Calculated properties

formula & space group & functional & result \\
\hline
tetragonal Ag₃AuLa₂Zn₄ & P4̄m2 & r2SCAN & La 5d orbital occupancy per atom 2.5; occupied La 5d band center relative to the Fermi level -2.08 eV; La 4f orbital occupancy per atom 0.2; occupied La 4f band center relative to the Fermi level -1.59 eV; Ag 4d orbital occupancy per atom 9.8; occupied Ag 4d band center relative to the Fermi level -5.26 eV \\
triclinic C₃₀H₂₀Cd₃N₁₄S₁₂ & P1̄ & r²SCAN+rVV10 & Cd 4d orbital occupancy per atom 10; Cd 4d-band center vs. VBM (occupied states) -7.44 eV; C 2p orbital occupancy per atom 2.4; C 2p-band center vs. VBM (occupied states) -5.10 eV; N 2p orbital occupancy per atom 3.5; N 2p-band center vs. VBM (occupied states) -4.03 eV \\
monoclinic Ca₃O₆Te & P2₁/c & r2SCAN & Te 5s orbital occupancy per atom 0.6; Te 5s-band center vs. VBM (occupied states) -8.57 eV; Te 5p orbital occupancy per atom 1.2; Te 5p-band center vs. VBM (occupied states) -4.68 eV; O 2p orbital occupancy per atom 5.2; O 2p-band center vs. VBM (occupied states) -1.74 eV \\
SrCa2PuTe4 & P2/m & r²SCAN+rVV10 & Pu 6d orbital occupancy per atom 1.9; Pu 5f orbital occupancy per atom 5.8; occupied Pu 5f band center relative to the Fermi level -0.68 eV; Te 5s orbital occupancy per atom 1.7; occupied Te 5s band center relative to the Fermi level -12.00 eV; Te 5p orbital occupancy per atom 5.1 \\
monoclinic Bi₃Ca₈Sb₃ & C2 & r²SCAN+rVV10 & Bi 6s orbital occupancy per atom 1.8; occupied Bi 6s band center relative to the Fermi level -10.01 eV; Bi 6p orbital occupancy per atom 4.7; occupied Bi 6p band center relative to the Fermi level -1.32 eV; Sb 5s orbital occupancy per atom 1.8; occupied Sb 5s band center relative to the Fermi level -8.33 eV \\
tetragonal Cl₅Hg₂U & I4/mmm & r²SCAN+rVV10 & Hg 5d orbital occupancy per atom 10; occupied Hg 5d band center relative to the Fermi level -6.15 eV; U 6d orbital occupancy per atom 2.3; U 5f orbital occupancy per atom 2.9; occupied U 5f band center relative to the Fermi level -1.75 eV; Cl 3p orbital occupancy per atom 5.3 \\
orthorhombic AlCaLaRh₂ & Imm2 & r2SCAN & Al 3p orbital occupancy per atom 2.1; occupied Al 3p band center relative to the Fermi level -2.73 eV \\
triclinic Cu₃Y₅ & P1̄ & r2SCAN & Y 4d orbital occupancy per atom 2.1; occupied Y 4d band center relative to the Fermi level -1.40 eV; Cu 3d orbital occupancy per atom 9.7; occupied Cu 3d band center relative to the Fermi level -3.37 eV \\
tetragonal Er₅Ge₁₀Rh₄ & P4/mbm & r2SCAN & Ge 4p orbital occupancy per atom 2.8; occupied Ge 4p band center relative to the Fermi level -3.26 eV \\
monoclinic InNi₂Sc₄Si₄ & C2/m & r2SCAN & In 5p orbital occupancy per atom 2.4; occupied In 5p band center relative to the Fermi level -3.46 eV; Si 3p orbital occupancy per atom 3.2; occupied Si 3p band center relative to the Fermi level -3.27 eV \\
orthorhombic In₃SbTe₂ & Immm & r²SCAN+rVV10 & In 5s orbital occupancy per atom 1.4; occupied In 5s band center relative to the Fermi level -5.03 eV; In 5p orbital occupancy per atom 1.6; Sb 5s orbital occupancy per atom 1.5; occupied Sb 5s band center relative to the Fermi level -9.22 eV; Sb 5p orbital occupancy per atom 3.5 \\
triclinic C₁₁H₁₁NO₅Zn & P1̄ & r²SCAN+rVV10 & C 2p orbital occupancy per atom 2.7; C 2p-band center vs. VBM (occupied states) -4.86 eV; O 2p orbital occupancy per atom 4.8; O 2p-band center vs. VBM (occupied states) -3.40 eV \\
orthorhombic Hf₂O₁₃Pb₄Sb₂ & Imm2 & r2SCAN & Sb 5s orbital occupancy per atom 0.7; Sb 5s-band center vs. VBM (occupied states) -8.14 eV; Sb 5p orbital occupancy per atom 1.0; Sb 5p-band center vs. VBM (occupied states) -4.78 eV; O 2p orbital occupancy per atom 5.0; O 2p-band center vs. VBM (occupied states) -2.36 eV \\
rhombohedral Ca₂LaMg₉ & R3̄m & r2SCAN & La 5d orbital occupancy per atom 2.9; occupied La 5d band center relative to the Fermi level -1.22 eV; La 4f orbital occupancy per atom 0.1; occupied La 4f band center relative to the Fermi level -0.76 eV \\
hexagonal Fe₃W₄ & P6/mmm & r2SCAN & W 5d orbital occupancy per atom 5.0; occupied W 5d band center relative to the Fermi level -2.98 eV; Fe 3d orbital occupancy per atom 6.7; occupied Fe 3d band center relative to the Fermi level -2.76 eV \\
tetragonal CsNpO₄ & P4/mmm & r2SCAN & Cs 5p orbital occupancy per atom 5.9; Cs 5p-band center vs. VBM (occupied states) -7.05 eV; Np 6d orbital occupancy per atom 1.7; Np 6d-band center vs. VBM (occupied states) -3.63 eV; Np 5f orbital occupancy per atom 3.5; Np 5f-band center vs. VBM (occupied states) -2.39 eV \\
orthorhombic La₂NiZn₅ & Cmcm & r2SCAN & La 5d orbital occupancy per atom 2.8; occupied La 5d band center relative to the Fermi level -2.04 eV; La 4f orbital occupancy per atom 0.2; occupied La 4f band center relative to the Fermi level -1.28 eV; Ni 3d orbital occupancy per atom 8.9; occupied Ni 3d band center relative to the Fermi level -1.53 eV \\
monoclinic Ac₂OS₂ & P2₁/c & r2SCAN & Ac 6d orbital occupancy per atom 1.4; Ac 6d-band center vs. VBM (occupied states) -2.45 eV; Ac 5f orbital occupancy per atom 0.4; Ac 5f-band center vs. VBM (occupied states) -1.86 eV; O 2p orbital occupancy per atom 4.7; O 2p-band center vs. VBM (occupied states) -2.12 eV \\
monoclinic Br₄TlU & C2/c & r²SCAN+U & Br 4p orbital occupancy per atom 5.3; Br 4p-band center vs. VBM (occupied states) -3.05 eV \\
orthorhombic AlGa₃Zr₄ & Pmm2 & r2SCAN & Al 3p orbital occupancy per atom 2.3; occupied Al 3p band center relative to the Fermi level -2.22 eV \\
tetragonal AuPt₃Sn₄Sr₂ & P4̄m2 & r2SCAN & Pt 5d orbital occupancy per atom 9.2; occupied Pt 5d band center relative to the Fermi level -3.41 eV; Au 5d orbital occupancy per atom 9.7; occupied Au 5d band center relative to the Fermi level -5.10 eV; Sn 5s orbital occupancy per atom 1.5; occupied Sn 5s band center relative to the Fermi level -7.72 eV \\
tetragonal Cu₃Pd₄Y & P4/mmm & r2SCAN & Y 4d orbital occupancy per atom 2.1; occupied Y 4d band center relative to the Fermi level -2.92 eV; Pd 4d orbital occupancy per atom 9.4; occupied Pd 4d band center relative to the Fermi level -2.81 eV; Cu 3d orbital occupancy per atom 9.8; occupied Cu 3d band center relative to the Fermi level -2.24 eV \\
tetragonal AlCu₄Ge₃La₂ & P4̄m2 & r2SCAN & Al 3p orbital occupancy per atom 2.3; occupied Al 3p band center relative to the Fermi level -3.27 eV; Ge 4s orbital occupancy per atom 1.4; occupied Ge 4s band center relative to the Fermi level -8.77 eV; Ge 4p orbital occupancy per atom 3.2; occupied Ge 4p band center relative to the Fermi level -2.94 eV \\
orthorhombic AgOSSb & Pbcm & r2SCAN & Ag 4d orbital occupancy per atom 9.8; Ag 4d-band center vs. VBM (occupied states) -3.80 eV; Sb 5s orbital occupancy per atom 1.7; Sb 5s-band center vs. VBM (occupied states) -7.53 eV; Sb 5p orbital occupancy per atom 1.6; Sb 5p-band center vs. VBM (occupied states) -4.44 eV \\